Calculated properties

| compound | space group | system | theory | result |
|---|---|---|---|---|
| NbWTeS$_3$ | - | 2D form | LDA | mean distance to the nearest neighbour 2.458 Å; height between the outermost atoms 3.600 Å; lattice constant a 3.183 Å; lattice constant b 5.717 Å; mean distance from S to its 3 nearest neighbours 2.408 Å; mean distance from Te to its 3 nearest neighbours 2.802 Å |
| AgPbSn(110) slab | Fmmm, #69 | 9.9 Å film | PBEsol | mean distance to the nearest neighbour 2.903 Å; distance between the film's outermost nuclei 9.027 Å; shortest distance between two atoms 2.813 Å |
| SiO2 | - | (100) film, about 13 Å thick, with S for the outermost O | PBE | mean distance to the nearest neighbour 1.810 Å; height between the outermost atoms 13.45 Å; distance from a replaced site to the nearest atom of the rest of the film 2.071 Å |
| fcc Al(110) slab | - | 5.7 Å film | PBEsol | mean distance to the nearest neighbour 2.798 Å; distance between the film's outermost nuclei 4.180 Å; shortest distance between two atoms 2.798 Å |